First-principles data

- gas-phase oxidative addition Ru(C2H5)Cp(CO) + NH3 → RuH(C2H5)(NH2)Cp(CO): ωB97M-V//ωB97X-D3(BJ) Eckart tunneling correction factor for the highest transition state at 100 °C 1.7, Eckart tunneling correction factor for the highest transition state at 200 °C 1.4, Eckart tunneling correction factor for the highest transition state at 300 °C 1.3, Eckart tunneling correction factor for the highest transition state at 400 °C 1.2
- reaction of SiCl(CH₃)₃ with HCOOH to form SiCl(CH₃)₂(OCHO) and CH₄ in the gas phase: ωB97M-V//ωB97X-D3(BJ) Eckart tunneling correction factor for the highest transition state at 100 °C 2.6, Eckart tunneling correction factor for the highest transition state at 200 °C 1.8, Eckart tunneling correction factor for the highest transition state at 300 °C 1.4, Eckart tunneling correction factor for the highest transition state at 400 °C 1.3
- gas-phase protolysis ScCp3 + HI → ScCp2I + CpH: ωB97M-V//ωB97X-D3(BJ) Eckart tunneling correction factor for the highest transition state at 100 °C 1, Eckart tunneling correction factor for the highest transition state at 200 °C 1, Eckart tunneling correction factor for the highest transition state at 300 °C 1, Eckart tunneling correction factor for the highest transition state at 400 °C 1
- reaction of NbCl₅ with N₂H₄ to form Nb(NH₂NH)Cl₄ and HCl in the gas phase: ωB97M-V//ωB97X-D3(BJ) Eckart tunneling correction factor for the highest transition state at 100 °C 1, Eckart tunneling correction factor for the highest transition state at 200 °C 1, Eckart tunneling correction factor for the highest transition state at 300 °C 1, Eckart tunneling correction factor for the highest transition state at 400 °C 1
- oxidative addition reaction PtCl₂(CO)₂ + H₂O → PtH(OH)Cl₂(CO)₂ in the gas phase: ωB97M-V//ωB97X-D3(BJ) Eckart tunneling correction factor for the highest transition state at 100 °C 3.7, Eckart tunneling correction factor for the highest transition state at 200 °C 2.1, Eckart tunneling correction factor for the highest transition state at 300 °C 1.6, Eckart tunneling correction factor for the highest transition state at 400 °C 1.4
- gas-phase silylation Cu(iPr-amd) + SiH4 → Cu(SiH3) + HiPr-amd, HiPr-amd: N,N'-diisopropylacetamidine, iPr-amd: N,N'-diisopropylacetamidinate: ωB97M-V//ωB97X-D3(BJ) Eckart tunneling correction factor for the highest transition state at 100 °C 1.4, Eckart tunneling correction factor for the highest transition state at 200 °C 1.3, Eckart tunneling correction factor for the highest transition state at 300 °C 1.2, Eckart tunneling correction factor for the highest transition state at 400 °C 1.2
- the gas-phase reaction Ru(tmm)(CO)2 + Si(NH2)(OSiH3)3 → RuH(NHSi(OSiH3)3)(tmm)(CO)2, second reactant: a molecular model of an amino group on oxide; surface modeled: silicon oxynitride; tmm: trimethylenemethane: ωB97M-V//ωB97X-D3(BJ) Eckart tunneling coefficient of the highest-lying TS along the singlet reaction path at 100 °C 1, Eckart tunneling coefficient of the highest-lying TS along the singlet reaction path at 200 °C 1, Eckart tunneling coefficient of the highest-lying TS along the singlet reaction path at 300 °C 1, Eckart tunneling coefficient of the highest-lying TS along the singlet reaction path at 400 °C 1
- gas-phase protolysis WH2Cp2 + HI → WHCp2I + H2: ωB97M-V//ωB97X-D3(BJ) Eckart tunneling correction factor for the highest transition state at 100 °C 1.3, Eckart tunneling correction factor for the highest transition state at 200 °C 1.2, Eckart tunneling correction factor for the highest transition state at 300 °C 1.1, Eckart tunneling correction factor for the highest transition state at 400 °C 1.1
- gas-phase reaction CH3CH2OH + Si(OH)(OSiH3)3 → H2O + Si(OSiH3)3(OCH2CH3), second reactant: a molecular model of a lone silanol; surface modeled: silica: ωB97M-V//ωB97X-D3(BJ) Eckart tunneling correction factor for the highest transition state at 100 °C 1.8, Eckart tunneling correction factor for the highest transition state at 200 °C 1.4, Eckart tunneling correction factor for the highest transition state at 300 °C 1.3, Eckart tunneling correction factor for the highest transition state at 400 °C 1.2
- gas-phase abstraction Ir(MeCp)(chd) + NH2 → Ir(cyclo[C(CH2)CHCHCHCH])(chd) + NH3, chd: 1,3-cyclohexadiene: ωB97M-V//ωB97X-D3(BJ) Eckart tunneling correction factor for the highest transition state at 100 °C 8.6, Eckart tunneling correction factor for the highest transition state at 200 °C 3.7, Eckart tunneling correction factor for the highest transition state at 300 °C 2.4, Eckart tunneling correction factor for the highest transition state at 400 °C 1.9
- the gas-phase reaction Si(CH3)3(N(CH3)2) + Si(NH2)4 → Si(CH3)3(NH2) + Si(NH2)3(N(CH3)2), second reactant: a molecular model of an amino group; surface modeled: silicon nitride: ωB97M-V//ωB97X-D3(BJ) Eckart tunneling correction factor for the highest transition state at 100 °C 1, Eckart tunneling correction factor for the highest transition state at 200 °C 1, Eckart tunneling correction factor for the highest transition state at 300 °C 1, Eckart tunneling correction factor for the highest transition state at 400 °C 1
- gas-phase reaction CH3CH2OH + SiH(NH2)3 → H2 + Si(NH2)3(OCH2CH3), second reactant: a molecular model of a hydride on nitride; surface modeled: silicon nitride: ωB97M-V//ωB97X-D3(BJ) Eckart tunneling correction factor for the highest transition state at 100 °C 2, Eckart tunneling correction factor for the highest transition state at 200 °C 1.5, Eckart tunneling correction factor for the highest transition state at 300 °C 1.3, Eckart tunneling correction factor for the highest transition state at 400 °C 1.2
- gas-phase abstraction Ru(cymene)(chd) + OH → Ru(cyclo[C(CH(CH3)2)CHCHC(CH2)CHCH])(chd) + H2O, chd: 1,3-cyclohexadiene, cymene: p-cymene: ωB97M-V//ωB97X-D3(BJ) Eckart tunneling correction factor for the highest transition state at 100 °C 1, Eckart tunneling correction factor for the highest transition state at 200 °C 1, Eckart tunneling correction factor for the highest transition state at 300 °C 1, Eckart tunneling correction factor for the highest transition state at 400 °C 1
- the gas-phase reaction Mo(cyclo[CH2CHCHCHCHCHCH])(CO)2 + B(OH)(OSiH3)2 → MoH(cyclo[CH2CHCHCHCHCHCH])(OB(OSiH3)2)(CO)2, second reactant: a molecular model of boron's hydroxyl; surface modeled: silica: ωB97M-V//ωB97X-D3(BJ) Eckart tunneling correction factor for the highest transition state at 100 °C 1.2, Eckart tunneling correction factor for the highest transition state at 200 °C 1.1, Eckart tunneling correction factor for the highest transition state at 300 °C 1, Eckart tunneling correction factor for the highest transition state at 400 °C 1
- gas-phase silylation SiH2Cl2 + SiH2Cl2 → SiHCl2SiHCl2 + H2: ωB97M-V//ωB97X-D3(BJ) Eckart tunneling correction factor for the highest transition state at 100 °C 5.2, Eckart tunneling correction factor for the highest transition state at 200 °C 2.4, Eckart tunneling correction factor for the highest transition state at 300 °C 1.8, Eckart tunneling correction factor for the highest transition state at 400 °C 1.5
- gas-phase silylation reaction SiHCl₃ + Si₂Cl₆ → SiHCl₂SiCl₃ + SiCl₄: ωB97M-V//ωB97X-D3(BJ) Eckart tunneling correction factor for the highest transition state at 100 °C 1, Eckart tunneling correction factor for the highest transition state at 200 °C 1, Eckart tunneling correction factor for the highest transition state at 300 °C 1, Eckart tunneling correction factor for the highest transition state at 400 °C 1
- vapor-phase ligand metathesis of WOF₄ with Al(CH₃)₃ giving WO(CH₃)F₃ and Al(CH₃)₂F: ωB97M-V//ωB97X-D3(BJ) Eckart tunneling correction factor for the highest transition state at 100 °C 1, Eckart tunneling correction factor for the highest transition state at 200 °C 1, Eckart tunneling correction factor for the highest transition state at 300 °C 1, Eckart tunneling correction factor for the highest transition state at 400 °C 1
- reaction of Al(CH₃)₂Cl with N₂H₄ to form Al(NH₂NH)(CH₃)Cl and CH₄ in the gas phase: ωB97M-V//ωB97X-D3(BJ) Eckart tunneling correction factor for the highest transition state at 100 °C 3.5, Eckart tunneling correction factor for the highest transition state at 200 °C 2.2, Eckart tunneling correction factor for the highest transition state at 300 °C 1.7, Eckart tunneling correction factor for the highest transition state at 400 °C 1.5
- gas-phase protolysis Rh(C2H4)2(acac) + HCl → Rh(C2H4)2Cl + Hacac, Hacac: acetylacetone (enol), acac: acetylacetonate: ωB97M-V//ωB97X-D3(BJ) Eckart tunneling correction factor for the highest transition state at 100 °C 1, Eckart tunneling correction factor for the highest transition state at 200 °C 1, Eckart tunneling correction factor for the highest transition state at 300 °C 1, Eckart tunneling correction factor for the highest transition state at 400 °C 1
- homogeneous gas reaction MoO₂Br₂ + SiF₂ → MoO₂(SiBrF₂)Br (bond insertion): ωB97M-V//ωB97X-D3(BJ) Eckart tunneling correction factor for the highest transition state at 100 °C 1, Eckart tunneling correction factor for the highest transition state at 200 °C 1, Eckart tunneling correction factor for the highest transition state at 300 °C 1, Eckart tunneling correction factor for the highest transition state at 400 °C 1
- the gas-phase ligand exchange TiBr4 + SiH2Cl2 → TiBr3Cl + SiH2BrCl: ωB97M-V//ωB97X-D3(BJ) Eckart tunneling correction factor for the highest transition state at 100 °C 1, Eckart tunneling correction factor for the highest transition state at 200 °C 1, Eckart tunneling correction factor for the highest transition state at 300 °C 1, Eckart tunneling correction factor for the highest transition state at 400 °C 1
- gas-phase reaction Si(CH3)3(N(CH3)2) + Si(OCH3)(OSiH3)3 → Si(CH3)3(OCH3) + Si(OSiH3)3(N(CH3)2), second reactant: a molecular model of a methoxy group; surface modeled: silica: ωB97M-V//ωB97X-D3(BJ) Eckart tunneling correction factor for the highest transition state at 100 °C 1, Eckart tunneling correction factor for the highest transition state at 200 °C 1, Eckart tunneling correction factor for the highest transition state at 300 °C 1, Eckart tunneling correction factor for the highest transition state at 400 °C 1
- gas-phase silylation reaction Ni(CH₂CHCH₂)₂ + SiH₄ → Ni(CH₂CHCH₂)(SiH₃) + CH₃CHCH₂: ωB97M-V//ωB97X-D3(BJ) Eckart tunneling correction factor for the highest transition state at 100 °C 1, Eckart tunneling correction factor for the highest transition state at 200 °C 1, Eckart tunneling correction factor for the highest transition state at 300 °C 1, Eckart tunneling correction factor for the highest transition state at 400 °C 1
- gas-phase oxidative addition Rh(C2H4)(acac) + Si2H6 → Rh(C2H4)(SiH3)2(acac), acac: acetylacetonate: ωB97M-V//ωB97X-D3(BJ) Eckart tunneling correction factor for the highest transition state at 100 °C 1, Eckart tunneling correction factor for the highest transition state at 200 °C 1, Eckart tunneling correction factor for the highest transition state at 300 °C 1, Eckart tunneling correction factor for the highest transition state at 400 °C 1